Computed values

near-interface Ge dangling-bond defect backed by one Ge and two Si at SiO2 on relaxed Si0.5Ge0.5(001), 1.4 Å into the Si0.5Ge0.5 from interface 1, total charge +1, reaction: Ge-H + H on an anion → bare Ge + H2 by HISS (remark: one path at one site in one model; the same calculation in HSE06 missed its lab check) → ETS relative to isolated DB⁰ + H2(g) + h⁺ at the Si0.5Ge0.5 VBM 0.41 eV, FS energy vs. bare neutral DB, H2(g) and a hole at the Si0.5Ge0.5 VB edge -0.02 eV